Calculations on an As dangling bond (backed by two Ga and one Al) with S in place of the As near the interface of Al2O3 on As-terminated GaAs(001) (GaAs side of interface 2 with Al2O3 (lower GaAs(001) face, As-terminated), distance 1.0 Å) with HISS (remark: one site in one model; not checked against measurements) yield a passivation reaction energy (negative if exothermic) exchanging atoms with orthorhombic S8 and grey As (Fermi level at mid-gap of GaAs) of -0.77 eV.